First-principles data

Calculations on W5Ir2B14 in Cmcm with time-dependent r2SCAN yield a position of the main maximum of −Im(1/ε) in TD-DFT of 26.3 eV.
Calculations on CeB in Cmcm, No. 63 with r2SCAN+rVV10 yield a heat of formation of -0.34 eV atom⁻¹.
With r2SCAN+rVV10, we obtain for a (001)-oriented AgGeSbO₅ surface in Pna2₁, No. 33 (remark: may be polar) an E_surf of 1.44 J m-2.
Calculations on a (100)-oriented CsRbTlAsTe₃ surface in P2₁3, No. 198 with r2SCAN+rVV10 yield an E_surf of 0.26 J m-2.